Simulation summary

formula & symmetry & system & theory & result & measured \\
\hline
CdMgCaAs2 & P3m1 & - & r2SCAN & mass density 4.58 g/cm^3; formation energy ΔE_cp relative to the most competing phases -6 meV/atom; cohesive energy 3.07 eV per atom & - \\
NH4VCl4 & I41/a & - & r²SCAN+U+rVV10 & mass density 1.99 g/cm^3; formation energy ΔE_cp relative to the most competing phases 41 meV/atom & - \\
NaCsSiO3 & C2/m & - & r2SCAN & mass density 3.56 g/cm^3; cohesive energy 4.93 eV per atom & - \\
CuTi3C & Pm-3m & - & r2SCAN & mass density 5.20 g/cm^3; cohesive energy 5.54 eV per atom; N(E_F) 0.44 per eV per atom & - \\
GaNi4Ge & Pmn21 & - & r2SCAN & mass density 9.13 g/cm^3; formation energy ΔE_cp relative to the most competing phases -3 meV/atom; cohesive energy 4.53 eV per atom; N(E_F) 0.35 per eV per atom & - \\
FeSO4F & C2/c & - & r²SCAN+U+rVV10 & mass density 3.36 g/cm^3 & - \\
RhCoFeMn & F-43m & - & PBE & mass density 8.77 g/cm^3; formation energy ΔE_cp relative to the most competing phases 120 meV/atom; cohesive energy 4.93 eV per atom; N(E_F) 0.44 per eV per atom & - \\
Cr2CuSe3Cl & P41 & - & r²SCANh & mass density 5.15 g/cm^3 & - \\
InCu3BaS4 & Ama2 & - & r2SCAN & mass density 4.99 g/cm^3; formation energy ΔE_cp relative to the most competing phases 12 meV/atom; cohesive energy 4.01 eV per atom & - \\
cubic Laves phase Co2Zr & - & NM calculation & PBE & mass density 8.48 g/cm^3; cohesive energy 5.74 eV per atom; N(E_F) 1.35 per eV per atom & Co2Zr (Fd-3m): density 8.46 g/cm³ \\
Hf2SeS3 & P-3m1 & - & rev-vdW-DF2 & mass density 6.44 g/cm^3; formation energy ΔE_cp relative to the most competing phases 2 meV/atom & - \\
ScKS2 & R-3m & - & r2SCAN & mass density 2.67 g/cm^3; formation energy ΔE_cp relative to the most competing phases -87 meV/atom; cohesive energy 4.73 eV per atom & - \\